Compound; Space group; Method; Atomic volume [Å^3/atom]
Hf2PNS; P3m1; r2SCAN+rVV10; 17